DFT results

Crystal  Space group  Functional  Result
Ni₃CoCr₂  P2/c  r2SCAN meta-GGA  electrons per atom (filled shells, Cr 3d) 5.1; band centre from the Fermi level (filled shells, Cr 3d) -2.36 eV; electrons per atom (filled shells, Co 3d) 7.7; band centre from the Fermi level (filled shells, Co 3d) -2.90 eV; electrons per atom (filled shells, Ni 3d) 8.8; band centre from the Fermi level (filled shells, Ni 3d) -2.19 eV
BeLiPO₄  R3  r2SCAN meta-GGA  electrons per atom (filled shells, P 3p) 1.1; band centre from the valence band top (filled shells, P 3p) -5.19 eV; electrons per atom (filled shells, O 2p) 5.1; band centre from the valence band top (filled shells, O 2p) -2.72 eV
NpTl₂I₂Cl₄  I4/mmm  r2SCAN+U  electrons per atom (filled shells, I 5p) 5.2; band centre from the valence band top (filled shells, I 5p) -1.06 eV; electrons per atom (filled shells, Cl 3p) 5.3; band centre from the valence band top (filled shells, Cl 3p) -2.02 eV
WCuBa₂O₆  I4/mmm  r2SCAN meta-GGA  electrons per atom (filled shells, Ba 5p) 5.9; band centre from the valence band top (filled shells, Ba 5p) -10.88 eV; electrons per atom (filled shells, Cu 3d) 9.2; band centre from the valence band top (filled shells, Cu 3d) -2.06 eV; electrons per atom (filled shells, W 5d) 3.1; band centre from the valence band top (filled shells, W 5d) -4.58 eV
AlCuBrCl₃  P1  r2SCAN+rVV10  electrons per atom (filled shells, Cu 3d) 9.9; band centre from the valence band top (filled shells, Cu 3d) -0.39 eV; electrons per atom (filled shells, Al 3p) 1.5; electrons per atom (filled shells, Br 4p) 5.4; band centre from the valence band top (filled shells, Br 4p) -3.35 eV; electrons per atom (filled shells, Cl 3p) 5.5
ordered V₃Ga₀.₂₅Al₀.₇₅  Pmmm  r2SCAN meta-GGA  electrons per atom (filled shells, V 3d) 4.0; band centre from the Fermi level (filled shells, V 3d) -1.45 eV; electrons per atom (filled shells, Ga 4s) 1.2; band centre from the Fermi level (filled shells, Ga 4s) -7.26 eV; electrons per atom (filled shells, Ga 4p) 2.8; band centre from the Fermi level (filled shells, Ga 4p) -2.81 eV
SnTl₃Na₃I₈  R-3m  r2SCAN+rVV10  electrons per atom (filled shells, I 5p) 5.4; band centre from the valence band top (filled shells, I 5p) -1.66 eV
AlIn₂Ti₅  I4/mmm  r2SCAN meta-GGA  electrons per atom (filled shells, Ti 3d) 2.9; band centre from the Fermi level (filled shells, Ti 3d) -1.26 eV; electrons per atom (filled shells, In 5s) 1.1; band centre from the Fermi level (filled shells, In 5s) -6.28 eV; electrons per atom (filled shells, In 5p) 2.5; band centre from the Fermi level (filled shells, In 5p) -3.21 eV
TaUCsO₆  Imma  r2SCAN meta-GGA  electrons per atom (filled shells, Cs 5p) 6.0; band centre from the valence band top (filled shells, Cs 5p) -6.62 eV; electrons per atom (filled shells, U 6d) 1.7; band centre from the valence band top (filled shells, U 6d) -3.32 eV; electrons per atom (filled shells, U 5f) 2.4; band centre from the valence band top (filled shells, U 5f) -2.04 eV
WMo2Te4Se2  P3m1  r2SCAN+rVV10  electrons per atom (filled shells, W 5d) 5.2; band centre from the valence band top (filled shells, W 5d) -2.43 eV; electrons per atom (filled shells, Mo 4d) 5.3; band centre from the valence band top (filled shells, Mo 4d) -2.79 eV; electrons per atom (filled shells, Te 5s) 1.8; band centre from the valence band top (filled shells, Te 5s) -11.38 eV
Zn₂HgRb₂Se₄  C2/m  r2SCAN+rVV10  electrons per atom (filled shells, Rb 4p) 6.0; band centre from the valence band top (filled shells, Rb 4p) -11.33 eV; electrons per atom (filled shells, Hg 5d) 10; band centre from the valence band top (filled shells, Hg 5d) -6.74 eV; electrons per atom (filled shells, Zn 3d) 10; band centre from the valence band top (filled shells, Zn 3d) -6.86 eV
In12Ga2Sn5  C2/m  r2SCAN meta-GGA  electrons per atom (filled shells, Ga 4p) 2.1; band centre from the Fermi level (filled shells, Ga 4p) -3.97 eV; electrons per atom (filled shells, Sn 5s) 1.5; band centre from the Fermi level (filled shells, Sn 5s) -6.65 eV; electrons per atom (filled shells, Sn 5p) 2.4; band centre from the Fermi level (filled shells, Sn 5p) -2.95 eV
Cu₃Na₅HAs₄O₁₆  P-1  r2SCAN+U  electrons per atom (filled shells, Cu 3d) 9.2; band centre from the valence band top (filled shells, Cu 3d) -3.12 eV; electrons per atom (filled shells, H 1s) 0.4; band centre from the valence band top (filled shells, H 1s) -7.21 eV; electrons per atom (filled shells, As 4s) 0.5; band centre from the valence band top (filled shells, As 4s) -8.58 eV
LaK₃F₇  Cm  r2SCAN meta-GGA  electrons per atom (filled shells, F 2p) 5.6; band centre from the Fermi level (filled shells, F 2p) -1.39 eV
Ti6Mn5In  Immm  r2SCAN meta-GGA  electrons per atom (filled shells, In 5p) 2.9; band centre from the Fermi level (filled shells, In 5p) -2.68 eV
Pd₂YLa₂  P4/mbm  r2SCAN meta-GGA  electrons per atom (filled shells, La 5d) 2.2; band centre from the Fermi level (filled shells, La 5d) -1.94 eV; electrons per atom (filled shells, La 4f) 0.2; band centre from the Fermi level (filled shells, La 4f) -1.94 eV; electrons per atom (filled shells, Y 4d) 1.8; band centre from the Fermi level (filled shells, Y 4d) -1.39 eV
InS₂BrO₈  C2/m  r2SCAN meta-GGA  electrons per atom (filled shells, Br 4p) 4.6; band centre from the valence band top (filled shells, Br 4p) -1.19 eV; electrons per atom (filled shells, O 2p) 4.8; band centre from the valence band top (filled shells, O 2p) -3.92 eV
Co₂AsTe  P-6m2  r2SCAN meta-GGA  electrons per atom (filled shells, Te 5s) 1.8; band centre from the Fermi level (filled shells, Te 5s) -12.41 eV; electrons per atom (filled shells, Te 5p) 4.3; band centre from the Fermi level (filled shells, Te 5p) -4.37 eV
C₈H₁₀MnN₄O₆  P2₁/c  r2SCAN+rVV10  electrons per atom (filled shells, N 2p) 3.2; band centre from the valence band top (filled shells, N 2p) -6.30 eV; electrons per atom (filled shells, H 1s) 0.5; band centre from the valence band top (filled shells, H 1s) -8.39 eV
TiNaKF₆  P312  r2SCAN meta-GGA  electrons per atom (filled shells, K 3p) 6.0; band centre from the valence band top (filled shells, K 3p) -8.63 eV; electrons per atom (filled shells, Ti 3d) 1.7; band centre from the valence band top (filled shells, Ti 3d) -2.27 eV; electrons per atom (filled shells, F 2p) 5.6; band centre from the valence band top (filled shells, F 2p) -1.07 eV
Ga₃Zn₅  I-4m2  r2SCAN meta-GGA  electrons per atom (filled shells, Zn 3d) 10; band centre from the Fermi level (filled shells, Zn 3d) -7.90 eV; electrons per atom (filled shells, Ga 4s) 1.5; band centre from the Fermi level (filled shells, Ga 4s) -6.30 eV; electrons per atom (filled shells, Ga 4p) 2.8; band centre from the Fermi level (filled shells, Ga 4p) -4.27 eV
CuAuO2  R-3m  r2SCAN meta-GGA  electrons per atom (filled shells, Cu 3d) 9.0; band centre from the Fermi level (filled shells, Cu 3d) -3.77 eV; electrons per atom (filled shells, Au 5d) 9.3; band centre from the Fermi level (filled shells, Au 5d) -3.81 eV; electrons per atom (filled shells, O 2p) 5.0; band centre from the Fermi level (filled shells, O 2p) -4.44 eV
ScTl₂LiF₆  Fm-3m  r2SCAN meta-GGA  electrons per atom (filled shells, F 2p) 5.6; band centre from the valence band top (filled shells, F 2p) -2.80 eV
NpK₅F₉  Cmc2₁  r2SCAN+U  electrons per atom (filled shells, F 2p) 5.7; band centre from the valence band top (filled shells, F 2p) -3.02 eV